DFT results

ZrO$_2$, tetragonal, S.G. P42/nmc, clamped to the polar phase's (101) plane at +2% biaxial strain, in its own lowest orientation
functional: DFT-PBEsol
remark: the same calculation in r2SCAN+rVV10 missed its lab check
energy relative to the polar Pca21 film: 16.6 meV per formula unit